Computed values

r²SCAN+rVV10 run on a (001) superlattice of rock-salt MgO and BeO, 4 and 2 cation planes in turn, stress-free (remark: not checked against measurements; the rock-salt cell is probably only metastable) finished: formation energy from 0.667 MgO (rock salt) + 0.333 BeO (wurtzite) = 261.1 meV per formula unit